Simulation summary

At the HSE06 level, S on Si's site in zinc-blende SiGe (F-43m) (an ordered alloy, net spin 1 μB at charge +1 and 0 μB at charge 0) (remark: such barriers missed their lab check, and real ones can be far lower) shows a Marcus-theory energy barrier to electron capture, initial charge +1 of 0.76 eV.
According to HSE06, Si(Hf)–Hᵢ in monoclinic hafnium oxide (P2₁/c) (charge 0, spin 1/2, about C1 symmetry, nucleus: O with 1 Si at 1.67 Å and 2 Hf at 2.13 to 2.18 Å, 1.67 Å from the atom with the most spin) (remark: this charge is never the stable one) has a PAW-sphere p spin population of the atom of 0.060 electrons.
At the ωB97M-V//ωB97X-D3(BJ) level, the gas-phase dissociation GeEtCl2⁺ → GeEtCl + Cl⁺ (remark: not checked against measurements) shows a ΔE of dissociation at 0 K of 8.11 eV.
At the ωB97M(2) with measured sublimation enthalpies and rev-vdW-DF2's formation energy of the solid level, the reaction 3 Ir(C2H4)2Cp(g) + 5/3 Si3H8(g) → Ir3Si5(s) + 3 CpH(g) + 6 C2H4(g) + 31/6 H2(g) (remark: the same calculation in ωB97M-V missed its lab check) shows a 298 K reaction enthalpy of -3.64 eV.
According to r2SCAN+rVV10, the reaction O-H* + ZrCp(NMe2)3 → O-Zr(NMe2)3* + CpH (first ligand exchange) on hydroxylated monoclinic ZrO₂(-111) surface with a bridging OH density of 4.5 nm⁻² (lateral cell area of 1.33 nm²) (remark: the saddle covers only a later part of the step) has a TS distance between the H and C atoms that become bonded of 1.44 angstrom, a TS distance between the Zr and O atoms that become bonded of 2.00 angstrom, a transition-state interatomic distance of the O–H bond broken in the reaction of 1.22 angstrom, a TS bond length r(Zr–C), shortest of 5 bonds broken in the reaction of 3.90 angstrom, a length of the longest of 5 scissile Zr–C bonds in the TS geometry of 5.51 angstrom and a lower bound on ν‡ (imaginary mode, absolute value) of 1100 cm⁻¹.
At the rev-vdW-DF2 level, atomic H adsorbed on Ru(0001) precovered with 2.5 chd per nm² (1.59 nm² cell, chd: 1,3-cyclohexadiene) shows a Bader net charge Q_ads of -0.27 e, a work function change upon adsorption, ΔΦ of 0.02 eV and an ω_max of the adsorbate (harmonic) of 1142 cm⁻¹.
According to RPBE//rev-vdW-DF2, Ta(N(CH3)2)2(NH) adsorbed on N-terminated ε-TaN(10-11) (remark: the same calculation in rev-vdW-DF2 missed its lab check) has a formation energy w.r.t. Ta(s) + CH₄(g) + NH₃(g) + H₂(g) of 1.71 eV.
At the r2SCAN on r2SCAN+rVV10 geometries level, a Hf atom (in H2HfO2; bonded to 2 O, and to 3 O of the surface) of the adsorbed product of the step O-H* + O-Hf(OH)3* → (O)2Hf(OH)2* + H2O (earlier: HfCl4 binds at O-H and loses Cl as HCl, then H2O replaces the grafted group's Cl with OH, releasing HCl (three times)) on hydroxylated α-Al2O3(0001), with 15.3 bridging OH per nm² (coverage 0.73 per nm²) (remark: the product may have lower forms) shows a Bader effective charge of hafnium in the ground state of 2.57 e, a Q_Bader of Hf (final state, incl. core-hole charge) of 2.74 e and a change in adsorbate Bader electron population from the ground state to the core-hole state (overestimates electron transfer) of 0.49.